W in No. 229, vacancy-trapped chlorine, vacancies in thermal equilibrium, HCl and H$_2$ partial pressures of 1 bar each, neglecting compound formation by r2SCAN+rVV10 on rescaled r2SCAN geometries (remark: not checked against measurements) -> log10 of the solubility in Cl atoms per host atom (100 °C) -76.0, log10 of the solubility in Cl atoms per host atom (400 °C) -43.9, log10 of the solubility in Cl atoms per host atom (800 °C) -28.9
NiSi in Pnma, interstitial Cl, Cl takes a site of Si and pushes that atom out, under 1 bar of Cl2, if no compound forms by DFT (r2SCAN) (remark: not checked against measurements; the small cell strains the interstitial, raising its energy) -> log10 of the solubility in Cl atoms per host atom (100 °C) -67.8, log10 of the solubility in Cl atoms per host atom (400 °C) -39.6, log10 of the solubility in Cl atoms per host atom (800 °C) -26.4
RuSi (ruthenium silicide) in No. 221, Cl in an interstitial position, P_HCl = P_H$_2$ = 1 bar, solid solution only, compounds not considered by DFT (r2SCAN) (remark: not checked against measurements; the small cell strains the interstitial, raising its energy) -> log10 of the solubility in Cl atoms per host atom (100 °C) -137.9, log10 of the solubility in Cl atoms per host atom (400 °C) -78.7, log10 of the solubility in Cl atoms per host atom (800 °C) -51.1
CoAl intermetallic in No. 221, Cl in an interstitial position, P_HCl = P_H$_2$ = 1 bar, solid solution only, compounds not considered by DFT (r2SCAN) (remark: not checked against measurements; run without spin, though r2SCAN would give the crystal moments; the small cell strains the interstitial, raising its energy) -> log10 of the solubility in Cl atoms per host atom (100 °C) -122.3, log10 of the solubility in Cl atoms per host atom (400 °C) -69.9, log10 of the solubility in Cl atoms per host atom (800 °C) -45.6
Pd in Fm-3m, Cl trapped at a vacancy, vacancies in equilibrium, under 1 bar of Cl2, if no compound forms by PBEsol on rescaled r2SCAN geometries (remark: not checked against measurements; run without spin, though r2SCAN would give the crystal moments) -> log10 of the solubility in Cl atoms per host atom (100 °C) -21.5, log10 of the solubility in Cl atoms per host atom (400 °C) -13.1, log10 of the solubility in Cl atoms per host atom (800 °C) -9.2